Computed values

When Ge on Ga's site next to a vacancy of Ga in wurtzite GaN in P63mc (charge 0, spin 1, about C1 symmetry, nucleus: Ga with 4 N at 1.92 to 1.97 Å, 4.76 Å from the atom with the most spin) is calculated with r2SCAN on HSE06 geometries, the nuclear quadrupole coupling constant (NQCC) of gallium-69 is -13.5 MHz and the atomic spin population (Voronoi partitioning) is -0.006 electrons.